Calculated properties

According to r2SCAN, V3Fe4Al (space group Pmmm) has an optical reflectivity R at 450 nm of 50 %, an optical reflectivity R at 550 nm of 47 %, an optical reflectivity R at 633 nm of 51 % and an optical reflectivity R at 650 nm of 52 %.